crystal	symmetry	functional	result
ZnGa2HfS6	C2/m	r²SCAN+rVV10	density 4.44 g/cm³; decomposition energy (negative if stable) 28 meV/atom; cohesive energy per atom 4.43 eV/atom
LuIrO$_4$	P2$_1$/c	DFT-r2SCAN	density 9.80 g/cm³; decomposition energy (negative if stable) 82 meV/atom; cohesive energy per atom 5.82 eV/atom; electronic DOS g(E$_F$) 0.43 per eV per atom
Sr$_2$AlIrS$_5$	P2/c	DFT-r2SCAN	density 4.25 g/cm³; decomposition energy (negative if stable) 88 meV/atom; cohesive energy per atom 4.77 eV/atom
Mn$_2$Al$_9$	P2$_1$/c	DFT-r2SCAN	density 3.46 g/cm³; decomposition energy (negative if stable) 97 meV/atom; cohesive energy per atom 3.60 eV/atom; electronic DOS g(E$_F$) 0.44 per eV per atom
Ba$_2$Bi$_2$OSe$_4$	C2/m	DFT-r2SCAN	density 6.08 g/cm³; decomposition energy (negative if stable) 36 meV/atom; cohesive energy per atom 3.88 eV/atom
MgRu$_2$Se$_5$	Cmc2$_1$	r²SCAN+rVV10	density 6.83 g/cm³; decomposition energy (negative if stable) 57 meV/atom; cohesive energy per atom 4.31 eV/atom
Hf$_6$Zr$_2$C	R3m	DFT-r2SCAN	density 11.33 g/cm³; decomposition energy (negative if stable) 30 meV/atom; cohesive energy per atom 6.59 eV/atom; electronic DOS g(E$_F$) 0.59 per eV per atom
PoTeSe	P3m1	rev-vdW-DF2	density 7.30 g/cm³; decomposition energy (negative if stable) -24 meV/atom